DFT results

a CuInP2S6-type monolayer of CuInP2S6 (at +4% biaxial strain, relaxed from a polar start, dipole pointing up) was studied in r2SCAN+rVV10 (remark: not checked against measurements), where its shortest In-S distance (In with 6 neighbors) equals 2.61 Å, its longest In-S distance (In with 6 neighbors) equals 2.81 Å and its Cu-S distance (Cu with 3 neighbors) equals 2.26 Å.

Within r2SCAN+rVV10, an α-In2Se3-type monolayer of In2S3 (at -2% biaxial strain, relaxed from a polar start, fourfold metal below and sixfold above) (remark: not checked against measurements; another form is lower than the polar one) is found to have a shortest In-S distance (In with 4 neighbors) of 2.38 Å, a longest In-S distance (In with 4 neighbors) of 2.49 Å, a shortest In-S distance (In with 6 neighbors) of 2.52 Å and a longest In-S distance (In with 6 neighbors) of 2.74 Å.